DFT results

a-InGaZnO (In:Ga:Zn = 2:3:1), Ga atom (with a share of the trapped electrons; neighbours O at 1.87, 1.87 and 1.88 Å; nearest metal In at 2.66 Å; 1.64 Å from the defect) at an O vacancy (charge 0; the missing O was bonded to 2 In and 2 Ga; nearest metals Ga at 1.6 Å, In at 1.8 Å, In at 2.5 Å, Ga at 2.8 Å and Zn at 2.9 Å)
functional: HSE06 on r²SCAN geometries
remark: such values missed their lab check; a learned potential made the glass; the sign means little, as η is near 1
⁷¹Ga QCC (C_Q): -16.7 MHz
quadrupolar asymmetry: 0.90